| crystal | space group | case | theory | result |
|---|---|---|---|---|
| AgCuAl2S4 | No. 121 | - | HSE | theoretical energy gap 2.62 eV |
| Nb2PdAl3 | P63/mmc | - | r²SCAN | shear modulus μ 108 GPa; tensile modulus 267 GPa |
| GeSi7 | No. 215 | temperature: 300 | Boltzmann equation in the hybrid HSE06 | orientationally averaged κph at T = 300 K from the BTE with HSE06 force constants 70.88 W/(m K); κL along the lowest-κ direction at 300 K (HSE06, BTE) 70.88 W/(m K); κL anisotropy (max/min) at 300 K from the HSE06 phonon BTE 1.00; HSE06 mean relative line width of the phonon modes at 300 K from the Peierls-Boltzmann equation 0.30 %; ratio of coherences' conductivity κC to total lattice thermal conductivity at 300 K (Boltzmann equation, HSE06) 0.34 % |
| Ra5MoN5 | C2/m | - | HSE | theoretical lowest direct bandgap 0.42 eV |